Calculated properties

crystal  system  method  remark  activation energy from the adsorbed reactant [eV]
the reaction Rh(acac)(cod)* → Rh(cyclo[CCH2CH2CHCHCH2CH2CH])(acac)* + H* on Rh(211) precovered with 11.2 B per nm²  1.78 nm² cell, acac: acetylacetonate, cod: 1,5-cyclooctadiene  r2SCAN+rVV10//rev-vdW-DF2  the same calculation in rev-vdW-DF2 missed its lab check on clean surfaces' barriers; the surface itself rearranges; the slab's lower magnetic state isn't used  0.49
decomposition of surface-bound MoF6 to surface-bound MoF5 and F on Mo(321) with 7.2 coadsorbed CO per nm²  supercell area of 1.11 nm²  r2SCAN+rVV10//rev-vdW-DF2  the same calculation in rev-vdW-DF2 missed its lab check on clean surfaces' barriers; the layer rearranges into a higher form than its reference, and a lower one may exist; an adsorbed state may be short-lived  0.42